DFT results

According to r2SCAN+rVV10, AsS [P2_12_12_1] has a first-neighbor distance r(As–S) of 2.23 Å.
According to r2SCAN meta-GGA, Ca2Au6Si [Fm-3m] has a first-neighbor distance r(Au–Si) of 2.45 Å and a first-neighbor distance r(Ca–Au) of 3.19 Å.